First-principles data

1. reaction Rh(hfac)(CO)2* + O* → Rh(CO)2* + CF3C(O)2CHC(CF3)O* on Rh(111) precovered with 7.6 O per nm², 1.57 nm² cell, hfac: hexafluoroacetylacetonate: harmonic transition-state theory on r2SCAN+rVV10//rev-vdW-DF2 (remark: the same calculation in rev-vdW-DF2 missed its lab check on clean surfaces' barriers; the layer rearranges into a higher form than its reference, and a lower one may exist; the layer has a lower arrangement that the search missed; the search may have missed a lower arrangement of the layer; the barrier may be too low, as DFT didn't follow the whole path; DFT didn't follow the whole path; the slab's lower magnetic state isn't used; may be too fast, as any rise to the separated fragments isn't counted) log10 of the forward rate constant in s⁻¹ (200 °C, per site at unit coverages) -2.9, log10 of the forward rate constant in s⁻¹ (300 °C, per site at unit coverages) -0.3, log10 of the forward rate constant in s⁻¹ (400 °C, per site at unit coverages) 1.5